Computed values

| Crystal | System | Theory | Remark | Result |
|---|---|---|---|---|
| tetragonal (P42/nmc) Hf0.5Zr0.5O2 with Gd on 6.25% of the cation sites, Si on 3.12% of the cation sites and compensating vacancies on 1.56% of the O sites | stress-free, one quasi-random Zr15Hf14Gd2SiO63 cell | r2SCAN+rVV10 | this method missed its lab check | mean static dielectric constant at fixed strain 34.8; lowest principal static dielectric constant at constant strain 20.5; intermediate principal low-frequency dielectric constant at constant strain, ionic plus electronic 40.6; highest principal component of the static clamped-strain permittivity 43.2 |
| CaTiO3 (perovskite, 8 f.u.) with 1 In-for-Ti and 1 Nb-for-Ti substitutions | most stable configuration found, fully relaxed, P1 symmetry, pseudocubic a ≤ b ≤ c, clamped single-domain values at 0 K | r2SCAN+rVV10 with PBEsol's Born charges and ε∞ | this method missed its lab check; the cell is polar, so this may be a frozen ferroelectric's response; r2SCAN+rVV10 overestimates undoped CaTiO3's permittivity | average total (electronic + ionic) dielectric constant 151; static dielectric constant ε0 in the a direction 208; b-axis static dielectric constant 151; εc(0) 94.9 |
| TiO2 (anatase, 16 f.u.) with Bi on 1 of the Ti sites and F on 1 of the O sites | most stable configuration found, cell and ions fully relaxed, P1 symmetry, ideal anatase axes (a ≤ b), single-domain response at fixed strain, T = 0 K | LDA | the same calculation in r2SCAN+rVV10 missed its lab check; functionals give different space groups; the cell is polar, so this may be a frozen ferroelectric's response | average total (electronic + ionic) dielectric constant 53.9; static dielectric constant ε0 in the a direction 43.6; b-axis static dielectric constant 90.5; εc(0) 27.7 |
| lutetium-doped HfO2, monoclinic P21/c polymorph, 6.25% cation-site substitution, 1.56% of O sites vacant as compensation | Hf30Lu2O63 SQS supercell, one configuration, matched to the polar phase's (111) plane at 0% biaxial strain, own lowest-energy orientation | r2SCAN+rVV10 | not checked against measurements; the monoclinic phase is strongly distorted | mean static dielectric constant at fixed strain 27.7; εzz(0) at fixed strain, z along the film normal, long axis ≈55° and twofold axis ≈55° from z, z within its acute angle 23.7; ε∞ (mean) 4.51; lowest principal static dielectric constant at constant strain 15.8; intermediate principal low-frequency dielectric constant at constant strain, ionic plus electronic 22.2; highest principal component of the static clamped-strain permittivity 45.0 |
| aluminum and phosphorus co-doped Hf0.5Zr0.5O2, monoclinic P21/c polymorph, 6.25% and 6.25% of cation sites respectively | relaxed lattice parameters and positions (zero stress), one Hf14Zr14Al2P2O64 SQS, no configurational averaging | LDA | a more distorted form of the stress-free monoclinic phase is lower | mean static dielectric constant at fixed strain 17.3; lowest principal static dielectric constant at constant strain 14.9; intermediate principal low-frequency dielectric constant at constant strain, ionic plus electronic 17.3; highest principal component of the static clamped-strain permittivity 19.6 |
| perovskite GdScO3 | (110) film at -2% biaxial strain, space group Pnma, pseudocubic axes a ≤ b, single domain at 0 K and fixed strain | GGA-PBEsol | not checked against measurements | average total (electronic + ionic) dielectric constant 26.0; static k value in the film thickness direction 23.0; static dielectric constant ε0 in the a direction 25.3; b-axis static dielectric constant 25.3; εc(0) 27.4 |
| polar orthorhombic (Pca21) Hf0.5Zr0.5O2 with C on 3.12% of the anion sites and compensating vacancies on 3.12% of the O sites | stress-free, one quasi-random Hf16Zr16C2O60 cell | GGA-PBEsol | - | mean static dielectric constant at fixed strain 25.7; clamped static relative permittivity along a (long axis) 22.3; constant-strain static dielectric constant, b-axis component 27.4; ε33^S (static, polar axis c) 27.5 |
| (100) TiO2/SnO2 SL (anatase) | 3 and 1 cation planes in turn, stress-free, space group Pmma, the ideal anatase cell's axes, single domain at 0 K and fixed strain | LDA | the same calculation in r2SCAN+rVV10 missed its lab check | average total (electronic + ionic) dielectric constant 41.0; ε⊥(ω = 0) normal to the layers 48.6; static dielectric constant ε0 in the a direction 48.6; b-axis static dielectric constant 53.6; εc(0) 20.9 |
| tetragonal HfO2 (P42/nmc) with La at 12.5% of cation sites, vacancies on 3.12% of O sites for charge compensation, and the dopants filling adjacent a-normal cation planes of the polar phase in turn | Hf28La4O62 periodic cell, no epitaxial constraint, relaxed lattice | LDA | the same calculation in r2SCAN+rVV10 missed its lab check; the tetragonal cell is distorted, and is tetragonal only on average; linear only in small fields | mean static dielectric constant at fixed strain 27.6; lowest principal static dielectric constant at constant strain 25.3; intermediate principal low-frequency dielectric constant at constant strain, ionic plus electronic 27.1; highest principal component of the static clamped-strain permittivity 30.3 |
| Ti-site-substituted BaTiO3 in the perovskite structure (1 Ce per 8 f.u.) | R3m symmetry, cell clamped at its zero-stress size and shape, pseudocubic a ≤ b ≤ c, single domain, T = 0 K | r2SCAN+rVV10 with PBEsol's Born charges and ε∞ | this method missed its lab check; the cell is polar, so this may be a frozen ferroelectric's response | average total (electronic + ionic) dielectric constant 30.8; static dielectric constant ε0 in the a direction 30.8; b-axis static dielectric constant 30.8; εc(0) 30.8 |
| t-phase ZrO2 (P42/nmc) doped with 3.12% Al (cation-site basis) and 1.56% Cl (anion-site basis) | relaxed lattice parameters and positions (zero stress), one Zr31AlO63Cl SQS, no configurational averaging | HSE06 | the same calculation in r2SCAN+rVV10 missed its lab check | mean static dielectric constant at fixed strain 53.0; lowest principal static dielectric constant at constant strain 18.6; intermediate principal low-frequency dielectric constant at constant strain, ionic plus electronic 66.8; highest principal component of the static clamped-strain permittivity 73.6 |
| silicon and cerium co-doped HfO2, monoclinic P21/c polymorph, 3.12% and 3.12% of cation sites respectively | relaxed lattice parameters and positions (zero stress), one Hf30SiCeO64 SQS, no configurational averaging | HSE06 | - | mean static dielectric constant at fixed strain 17.3; lowest principal static dielectric constant at constant strain 14.8; intermediate principal low-frequency dielectric constant at constant strain, ionic plus electronic 17.4; highest principal component of the static clamped-strain permittivity 19.6 |
| ZrO2 (polar orthorhombic, No. 29) doped with La on 6.25% of cation sites and Cl on 3.12% of anion sites | relaxed lattice parameters and positions (zero stress), one Zr30La2O62Cl2 SQS, no configurational averaging | LDA | - | mean static dielectric constant at fixed strain 25.7; clamped static relative permittivity along a (long axis) 22.4; constant-strain static dielectric constant, b-axis component 27.9; ε33^S (static, polar axis c) 26.9 |
| Mg/Nb co-doped tetragonal HfO2 (P42/nmc) with 6.25% Mg and 12.5% Nb on the cation sites | relaxed lattice parameters and positions (zero stress), one Hf26Nb4Mg2O64 SQS, no configurational averaging | GGA-PBEsol | the same calculation in r2SCAN+rVV10 missed its lab check; the tetragonal cell is distorted, and is tetragonal only on average; the cell is held, and may deform if free | mean static dielectric constant at fixed strain 44.2; lowest principal static dielectric constant at constant strain 19.9; intermediate principal low-frequency dielectric constant at constant strain, ionic plus electronic 55.4; highest principal component of the static clamped-strain permittivity 57.4 |
| Hf0.5Zr0.5O2 (polar orthorhombic, No. 29) doped with Al on 6.25% of cation sites and F on 3.12% of anion sites | relaxed lattice parameters and positions (zero stress), one Hf15Zr15Al2O62F2 SQS, no configurational averaging | GGA-PBEsol | - | mean static dielectric constant at fixed strain 23.9; clamped static relative permittivity along a (long axis) 20.2; constant-strain static dielectric constant, b-axis component 25.9; ε33^S (static, polar axis c) 25.5 |
| tetragonal (P42/nmc) HfO2 with Ba on 6.25% of the cation sites and Ta on 12.5% of the cation sites | stress-free, one quasi-random Hf26Ta4Ba2O64 cell | r²SCAN | the same calculation in r2SCAN+rVV10 missed its lab check; the tetragonal cell is distorted, and is tetragonal only on average | mean static dielectric constant at fixed strain 32.8; lowest principal static dielectric constant at constant strain 25.7; intermediate principal low-frequency dielectric constant at constant strain, ionic plus electronic 34.6; highest principal component of the static clamped-strain permittivity 38.2 |
| tetragonal (P42/nmc) Hf0.75Zr0.25O2:Gd with Gd at a cation-site fraction of 6.25% and compensating V_O at an O-site fraction of 1.56% | relaxed lattice parameters and positions (zero stress), one Hf23Zr7Gd2O63 SQS, no configurational averaging | LDA | the same calculation in r2SCAN+rVV10 missed its lab check | mean static dielectric constant at fixed strain 40.4; lowest principal static dielectric constant at constant strain 25.5; intermediate principal low-frequency dielectric constant at constant strain, ionic plus electronic 41.8; highest principal component of the static clamped-strain permittivity 53.9 |
| Ruddlesden-Popper Sr4Ti3O10 supercell (2 f.u.) in which Ca replaces 1 of the Sr atoms | stress-free, space group P1, the ideal Ruddlesden-Popper cell's axes a ≤ b, single domain at 0 K and fixed strain | r2SCAN+rVV10 with PBEsol's Born charges and ε∞ | this method missed its lab check; the cell is polar, so this may be a frozen ferroelectric's response | average total (electronic + ionic) dielectric constant 146; static dielectric constant ε0 in the a direction 228; b-axis static dielectric constant 169; εc(0) 40.8 |
| silicon and cerium co-doped Hf0.5Zr0.5O2, monoclinic P21/c polymorph, 6.25% and 6.25% of cation sites respectively | relaxed lattice parameters and positions (zero stress), one Hf14Zr14Si2Ce2O64 SQS, no configurational averaging | GGA-PBEsol | - | mean static dielectric constant at fixed strain 19.7; lowest principal static dielectric constant at constant strain 17.2; intermediate principal low-frequency dielectric constant at constant strain, ionic plus electronic 19.6; highest principal component of the static clamped-strain permittivity 22.2 |
| polar orthorhombic (Pca21) HfO2 with Se on 1.56% of the anion sites | stress-free, Hf32O63Se cell | r²SCAN | - | mean static dielectric constant at fixed strain 22.5; clamped static relative permittivity along a (long axis) 20.0; constant-strain static dielectric constant, b-axis component 24.5; ε33^S (static, polar axis c) 23.0 |
| MgO in the rock-salt structure with Zn occupying 2 of the 16 Mg sites in the cell | one quasi-random cell, stress-free, space group Fmmm, pseudocubic axes a ≤ b ≤ c, single domain at 0 K and fixed strain | GGA-PBEsol | the same calculation in r2SCAN+rVV10 missed its lab check; r2SCAN+rVV10 misses the rise in permittivity seen in real (Be,Mg)O films | average total (electronic + ionic) dielectric constant 11.4; static dielectric constant ε0 in the a direction 11.3; b-axis static dielectric constant 11.4; εc(0) 11.4 |
| polar Pca2₁ phase of HfO2 with 12.5 cat.% Y and 6.25 cat.% W | relaxed lattice parameters and positions (zero stress), one Hf26Y4W2O64 SQS, no configurational averaging | HSE06 | - | mean static dielectric constant at fixed strain 22.8; clamped static relative permittivity along a (long axis) 18.8; constant-strain static dielectric constant, b-axis component 25.7; ε33^S (static, polar axis c) 23.8 |
| polar orthorhombic (Pca21) HfO2 with La on 6.25% of the cation sites and compensating vacancies on 1.56% of the O sites | (111) film at +3% biaxial strain, one quasi-random Hf30La2O63 cell | LDA | not checked against measurements | mean static dielectric constant at fixed strain 28.5; clamped out-of-plane dielectric constant of the film (static) 26.5; ε∞ (mean) 5.11; clamped static relative permittivity along a (long axis) 22.5; constant-strain static dielectric constant, b-axis component 29.1; ε33^S (static, polar axis c) 34.0 |
| a (001) superlattice of perovskite BaTiO3 and BaZrO3 | 1 and 1 cation planes in turn, stress-free, space group Amm2, pseudocubic axes a ≤ b, single domain at 0 K and fixed strain | r2SCAN+rVV10 with PBEsol's Born charges and ε∞ | this method missed its lab check; the cell is polar, so this may be a frozen ferroelectric's response | average total (electronic + ionic) dielectric constant 38.1; ε⊥(ω = 0) normal to the layers 54.1; static dielectric constant ε0 in the a direction 30.2; b-axis static dielectric constant 30.2; εc(0) 54.1 |
| Si/Ce co-doped tetragonal Hf0.5Zr0.5O2 (P42/nmc) with 3.12% Si and 3.12% Ce on the cation sites | relaxed lattice parameters and positions (zero stress), one Hf15Zr15SiCeO64 SQS, no configurational averaging | GGA-PBEsol | the same calculation in r2SCAN+rVV10 missed its lab check; the tetragonal cell is distorted, and is tetragonal only on average | mean static dielectric constant at fixed strain 40.4; lowest principal static dielectric constant at constant strain 21.1; intermediate principal low-frequency dielectric constant at constant strain, ionic plus electronic 43.3; highest principal component of the static clamped-strain permittivity 56.9 |
| lanthanum and vanadium co-doped HfO2, monoclinic P21/c polymorph, 9.38% and 9.38% of cation sites respectively | relaxed lattice parameters and positions (zero stress), one Hf26La3V3O64 SQS, no configurational averaging | LDA | - | mean static dielectric constant at fixed strain 23.9; lowest principal static dielectric constant at constant strain 19.6; intermediate principal low-frequency dielectric constant at constant strain, ionic plus electronic 25.2; highest principal component of the static clamped-strain permittivity 26.8 |
| rutile TiO2 with 1 In for Ti and 1 P for Ti in 16 formula units | lowest arrangement found, stress-free, space group Cm, the ideal rutile cell's axes a ≤ b, single domain at 0 K and fixed strain | LDA | the same calculation in r2SCAN+rVV10 missed its lab check; the cell is polar, so this may be a frozen ferroelectric's response; undoped rutile TiO2 comes out much too soft | average total (electronic + ionic) dielectric constant 150; static dielectric constant ε0 in the a direction 156; b-axis static dielectric constant 156; εc(0) 139 |
| monoclinic (P21/c) Hf0.25Zr0.75O2 with La on 6.25% of the cation sites and compensating vacancies on 1.56% of the O sites | stress-free, one quasi-random Zr23Hf7La2O63 cell | HSE06 | - | mean static dielectric constant at fixed strain 19.7; lowest principal static dielectric constant at constant strain 16.8; intermediate principal low-frequency dielectric constant at constant strain, ionic plus electronic 20.5; highest principal component of the static clamped-strain permittivity 21.9 |
| yttrium and molybdenum co-doped HfO2, monoclinic P21/c polymorph, 12.5% and 6.25% of cation sites respectively | relaxed lattice parameters and positions (zero stress), one Hf26Y4Mo2O64 SQS, no configurational averaging | GGA-PBEsol | - | mean static dielectric constant at fixed strain 20.0; lowest principal static dielectric constant at constant strain 16.0; intermediate principal low-frequency dielectric constant at constant strain, ionic plus electronic 21.0; highest principal component of the static clamped-strain permittivity 23.2 |
| monoclinic (P21/c) ZrO2 with Y on 12.5% of the cation sites, Si on 6.25% of the cation sites and compensating vacancies on 3.12% of the O sites | stress-free, one quasi-random Zr26Y4Si2O62 cell | GGA-PBEsol | - | mean static dielectric constant at fixed strain 20.1; lowest principal static dielectric constant at constant strain 17.7; intermediate principal low-frequency dielectric constant at constant strain, ionic plus electronic 19.6; highest principal component of the static clamped-strain permittivity 22.9 |
| polar Pca2₁ phase of ZrO2 with 3.12 cat.% Sr and 6.25 cat.% Nb | relaxed lattice parameters and positions (zero stress), one Zr29Nb2SrO64 SQS, no configurational averaging | r2SCAN+rVV10 | - | mean static dielectric constant at fixed strain 26.4; clamped static relative permittivity along a (long axis) 22.5; constant-strain static dielectric constant, b-axis component 28.7; ε33^S (static, polar axis c) 27.8 |
| HfO2 in the monoclinic P21/c phase with cation-site fractions of 12.5% Y and 6.25% Ge and a compensating O-site vacancy fraction of 3.12% | relaxed lattice parameters and positions (zero stress), one Hf26Y4Ge2O62 SQS, no configurational averaging | HSE06 | - | mean static dielectric constant at fixed strain 16.8; lowest principal static dielectric constant at constant strain 14.5; intermediate principal low-frequency dielectric constant at constant strain, ionic plus electronic 17.1; highest principal component of the static clamped-strain permittivity 18.6 |